{"compound": "amorphous In-Ga-Zn-O (In:Ga:Zn = 5:1:3)", "system": "O atom (bonded to 2 In and 2 Zn; 3.59 Å from the defect) at interstitial H (charge +1; as a hydroxyl; nearest metals Zn at 2.2 Å, Ga at 2.5 Å, In at 2.7 Å, In at 2.7 Å and In at 2.7 Å)", "method": "r2SCAN", "remark": "such values missed their lab check; a learned potential made the glass; the structure isn't a minimum in HSE06", "¹⁷O quadrupolar coupling constant C_Q [MHz]": -1.87, "ηQ": 0.77}
{"compound": "dissociation of an isolated SeF6 molecule into SeF5 and F⁻ upon capture of a free electron", "method": "CCSD(T)//ωB97X-D3(BJ)", "remark": "not checked against measurements", "0 K thermochemical threshold energy [eV]": 0.62}
{"compound": "hydrogenated amorphous silicon, with 10% H (modelled as H12Si108)", "system": "reaction Si-Si + H2 → Si-H + H-Si of one molecule with one Si-Si bond, at one 2.44 Å bond picked as typical, with the attacked Si bonded to 4 Si, and the leaving Si to 4 Si at angles of 99°, 107° and 132° to the bond", "method": "r²SCAN on r²SCAN+rVV10 geometries", "remark": "not checked against measurements; a learned potential made the glass; some cells of the glass have a lower form", "pre-reaction complex (PRC) formation energy from the free gas molecule and the empty glass host [eV]": 0.31}
{"compound": "LaPd2Si2", "space_group": "I4/mmm", "system": "(111) surface orientation, in-plane transport direction orthogonal to [1-10], no grain boundaries, purely diffuse surface scattering", "method": "r²SCAN + a Boltzmann size-effect model", "remark": "not checked against measurements; its bulk resistivity comes from a calculation that missed its lab check", "resistivity at 295 K for a film thickness of 5 nm [micro-ohm cm]": 18.9, "resistivity at 295 K for a film thickness of 10 nm [micro-ohm cm]": 15.3, "resistivity at 295 K for a film thickness of 20 nm [micro-ohm cm]": 13.5}
{"compound": "methylated silica glass (SiCOH) with equal numbers of methyl groups and Si atoms (simulation cell Si22C22O33H66)", "system": "one H2 molecule, lowest-energy interstitial site of one cell, centre 2.37 Å from the nearest pristine host atom, shortest nonbonded contact H···H 2.50 Å, static configuration", "method": "r²SCAN+rVV10", "remark": "the glass is a bond-switching model", "q_Bader(molecule) [e]": 0.00, "bond length of the molecule [Å]": 0.745, "largest single-atom displacement of the glass network [Å]": 0.28, "glass deformation energy E_def [eV]": 0.01}
{"compound": "gas-phase ScBr3···SiH2Cl2 adduct formed prior to ligand exchange to ScBr2Cl and SiH2BrCl", "system": "S = 0", "method": "ωB97X-D3(BJ)", "entropy relative to the separated reactants at 298 K and 1 bar [J/(mol K)]": -152.4, "Hirshfeld fragment charge (first reactant) [e]": -0.25}
{"compound": "gas-phase abstraction Ru(PhEt)(chd) + CH3 → Ru(cyclo[C(CH2CH2)CHCHCHCHCH])(chd) + CH4", "system": "PhEt: ethylbenzene, chd: 1,3-cyclohexadiene", "method": "transition-state theory with Eckart tunneling on r²SCAN-D4//ωB97X-D3(BJ)", "remark": "not checked against measurements", "log₁₀ of the second-order rate constant (cm³ molecule⁻¹ s⁻¹) in the infinite-pressure limit at 100 °C": -18.0, "log₁₀ of the second-order rate constant (cm³ molecule⁻¹ s⁻¹) in the infinite-pressure limit at 200 °C": -17.2, "log₁₀ of the second-order rate constant (cm³ molecule⁻¹ s⁻¹) in the infinite-pressure limit at 300 °C": -16.5, "log₁₀ of the second-order rate constant (cm³ molecule⁻¹ s⁻¹) in the infinite-pressure limit at 400 °C": -16.0}
{"compound": "first transition state in the aqueous cleavage of the Ge-H bond of Ge(GeH3)(OH)2-H (a cluster model of germanium) by F⁻", "system": "3 further explicit waters, etchant at 1 mol/L, associative path; at this point: Ge-F forms", "method": "ωB97M-V/SMD//B3LYP-D4", "Wiberg bond index (WBI) for the Ge-H bond to the departing group": 0.91, "IAO atomic charge at the Ge centre [e]": 1.05, "IAO atomic charge on the departing H atom [e]": -0.11, "Wiberg bond index (WBI) for the incipient Ge–F bond": 0.10}
{"compound": "loss of a neutral Ti atom from gaseous TiS⁺ to give S⁺", "method": "ωB97M-V//ωB97X-D3(BJ)", "remark": "not checked against measurements; a ground state's spin is unsure", "dissociation energy at 0 K [eV]": 7.74}
{"compound": "an isolated pair of neutral P and K atoms", "system": "lowest electronic state found, relative to the separate atoms", "method": "scalar-relativistic ωB97M-V", "remark": "not checked against measurements", "potential energy of interaction with the atoms 0.15 Å apart [eV]": 10124.4, "potential energy of interaction with the atoms 0.2 Å apart [eV]": 5813.7, "potential energy of interaction with the atoms 0.25 Å apart [eV]": 3675.3, "potential energy of interaction with the atoms 0.3 Å apart [eV]": 2525.1, "potential energy of interaction with the atoms 0.35 Å apart [eV]": 1796.8, "potential energy of interaction with the atoms 0.4 Å apart [eV]": 1272.3}
{"compound": "interstitial O2 molecule in InGaZnO4 (amorphous, 270 K/ps cooling)", "system": "at a site beside a void where it rests at charge 0 as a triplet O2 molecule, with O bonded to In at 2.60 Å, and O bonded to Zn at 2.37 Å", "method": "r2SCAN", "remark": "a learned potential made the glass; not checked against measurements, and a related check on crystals missed; one site in one model", "(0/2-) thermodynamic transition level below the conduction band edge [eV]": 0.54, "(0/-) thermodynamic transition level below the conduction band edge [eV]": 0.71, "(-/2-) thermodynamic transition level below the conduction band edge [eV]": 0.36}
{"compound": "SiOCH, modeled as methylated amorphous SiO2 with 2.8 Si-CH3 and 1.4 OH per nm²", "system": "reaction O-H* + MoOF4 → O-MoF4(OH)*, 1.45 nm² of surface per supercell", "method": "ωB97M-V//r²SCAN+rVV10", "remark": "r2SCAN+rVV10 missed its lab check on barriers; a higher saddle may lie on the way; an unconfirmed saddle; one patch of a glass that a learned potential made; the slab may have a lower form", "surface reaction barrier starting from the adsorbed state [eV]": 1.79, "apparent activation energy relative to the separated reactants [eV]": 0.89}